According to PBEsol, a substitutional iodine impurity at the selenium site in Hf6PtSe2 in P31m (1-in-12 replacement) has an electronic density of states near the Fermi level (within about 0.4 eV) of 0.591 states/eV per atom.
According to HSE06, a neutral sulfur vacancy in Cs2Lu2Bi2S in I4/mmm (35-atom supercell) has an electronic density of states near the Fermi level (within about 0.4 eV) of 0.234 states/eV per atom.
According to PBEsol, InGaAl6Sb8 in Cm has an atomic volume of 30 Å3/atom.
According to rMS-RPBEl, Lu substituting for Sc in CaScZn4 in F-43m (1 in 4) has a substitution energy E_sub of 0.0 eV.
According to LDA+U, geikielite (MgTiO3) in R-3 has a calculated maximum gap around the Fermi energy of 3.857 eV and a calculated E_gap (HOMO-LUMO) of 3.857 eV. In the lab, MgTiO3 (R-3) shows a band gap of 3.7 eV (298 K).
According to r2SCAN+rVV10, a neutral interstitial fluorine atom in RbMgIrCl6 in P312 (27 atoms per supercell, pure elements as reference) has an E_f of -1.5 eV.
At the N12 level, a substitutional bromine impurity at the sulfur site in CsLiFeS2 in Cmme (1-in-12 replacement) shows a total spin moment m_s of the cell of 23 μB and a largest local magnetic moment (spin contribution) of 3.158 μB.
According to HISS, LaTi2Ga4(100) surface in I4/mmm (10.3-Å-thick slab) has a calculated band gap of 0.0 eV.